Calculated properties

r2SCAN predicts that a near-interface O vacancy in SiO2/4H-SiC(11-20) (4.4 Å from interface 1 in a-SiO2, coordinated by 2 Si) (remark: one site in one model; shallow levels aren't counted) has a stable charge across the gap of 4H-SiC of 0.00 e.